Calculated properties

Q: What does r2SCAN meta-GGA give for an O atom (bonded to 1 In, 1 Ga and 1 Zn; 3.46 Å from the defect) at an O vacancy (charge 0; the missing O was bonded to 2 Ga; nearest metals Ga at 1.7 Å, Ga at 1.7 Å, Zn at 2.7 Å, Ga at 2.9 Å and Zn at 3.1 Å) in amorphous InGaZnO_x (In/Ga/Zn molar ratio 1/4/1) (remark: not checked against measurements; a learned potential made the glass; with the core hole its sign may differ)?
A: The O 1s binding energy shift without final-state effects, relative to the O average in the defect-free film is -0.32 eV and the O 1s binding energy shift in the initial-state approximation, relative to the same atom without the defect is 0.12 eV.